First-principles data

| crystal | theory | remark | result |
|---|---|---|---|
| Ga0.9375In0.0625Sb–Ga0.3125Al0.6875Sb heterointerface, strained to InAs (001) | HSE06 + spin-orbit coupling | - | electron barrier from the first layer into the second 0.458 eV; hole barrier from the first layer into the second 0.324 eV; theoretical first layer's gap 0.516 eV; theoretical second layer's gap 1.298 eV |
| 4H-SiC covered by a-Nb0.9In0.1O2.4 | dielectric-dependent PBE0 | a learned potential made the glass | theoretical insulator gap 5.232 eV |
| HfGa3/H-terminated diamond (001) stack | r²SCAN with HSE06 band edges | this method failed its lab check | electron barrier 5.01 eV; hole barrier 0.29 eV |
| BiScO3–SrHfO3 heterointerface, strained to PbZr0.5Sn0.5O3 (001) | a dielectric-dependent hybrid + spin-orbit coupling | this method failed a lab check: barrier for electrons | electron barrier from the first layer into the second 1.905 eV |
| Cr3Ge on diamond(001) | r2SCAN | - | interface energy 4.93 J/m² |
| P63/mmc AuSn(10-11) on Pnma SnSe(100) | r²SCAN+rVV10 with HSE06 band edges | this method failed a lab check: a barrier's change between two metals on one substrate | electron barrier 0.36 eV; hole barrier 0.62 eV |
| α-FeSi2/Si (001) stack, with interfacial F | r²SCAN with HSE06 band edges | this method failed its lab check | electron barrier 0.78 eV; hole barrier 0.34 eV |
| SnO (001) deposited on Bi4Ge3O12 (100) | r²SCAN+rVV10 | - | work of separation 0.52 J/m²; shortest distance across 2.04 Å; interface dipole -0.98 eV |
| Si covered by a-Ca2La2O5 | r2SCAN | a learned potential made the glass; this method failed its lab check | insulator density 4.470 g/cm³; insulator's optical permittivity 3.623 |
| GaN covered by a-Tm0.8Y0.2O1.5 | dielectric-dependent PBE0 | a learned potential made the glass; 4f levels left out | theoretical insulator gap 5.698 eV |
| HfSi2/AlGaAs2 (001) stack | r²SCAN with HSE06 band edges | this method failed a lab check: a barrier's change between two contacts on one III–V crystal; this method failed a lab check: a barrier's change between two nitrides or other such compounds on Si or Ge | electron barrier 1.01 eV; hole barrier 0.73 eV |
| F-43m CdS(100) on Fm-3m LaN(100) | r²SCAN+rVV10 | - | work of separation 1.02 J/m²; shortest distance across 2.20 Å; interface dipole 1.55 eV |
| Au(111) on Sr-ended SrSnO3(010) (orthorhombic perovskite structure) | r²SCAN+rVV10 | this method failed a lab check: a work of adhesion's change between two substrates | work of separation 0.77 J/m²; work of adhesion (at most twice the metal's surface energy) 0.77 J/m²; contact angle 112 degrees |
| LaCu2/CdZnTe2 (001) stack | r²SCAN with HSE06 band edges | this method failed its lab check | electron barrier 0.14 eV; hole barrier 1.34 eV |
| VIr3 (100) contact on Li2PdO2 (001) | r²SCAN+rVV10 with HSE06 band edges | this method failed a lab check: a barrier's change between two metals on one substrate | electron barrier 1.12 eV; hole barrier 2.12 eV |
| a-ZrO2 with a WZr overlayer | r2SCAN | a learned potential made the glass; this method failed a lab check: effective work function on HfO₂ | effective work function 3.729 eV |
| CuBSe2 (103)/CuAlS2 (103) junction | r²SCAN+rVV10 with HSE06 band edges | not checked against measurements | valence offset (film less substrate) 0.90 eV; conduction offset (film less substrate) 0.11 eV |
| PtIn2 on ZnO(000-1) | r2SCAN | - | interface energy 1.24 J/m² |
| Pd4S (110) contact on Si2N2O (100) | r²SCAN+rVV10 with HSE06 band edges | this method failed a lab check: a barrier's change between two metals on one substrate | electron barrier 4.22 eV; hole barrier 2.43 eV |
| a-Al2O3 with a crystalline HfWC2 overlayer, with 2 O/nm² at the interface | r²SCAN with HSE06 band edges | a learned potential made the glass; doubtful | hole barrier 3.444 eV |
| Na (110) contact on Gd2O3 (110) | r²SCAN+rVV10 with HSE06 band edges | this method failed a lab check: a barrier's change between two metals on one substrate; 4f levels left out | electron barrier 1.21 eV; hole barrier 4.18 eV |
| PbFI/WS2 heterobilayer | r²SCAN+rVV10 with HSE06 band edges | - | electron barrier from the lower sheet into the upper -0.381 eV |
| SrS (100) deposited on RbHoSe2 (0001) | r²SCAN+rVV10 | - | work of separation 0.17 J/m²; shortest distance across 3.53 Å; interface dipole 0.21 eV |
| I4/mcm RbN3(100) on C2/c Nb2O5(001) | r²SCAN+rVV10 | - | work of separation 0.69 J/m²; shortest distance across 2.22 Å; interface dipole -2.02 eV |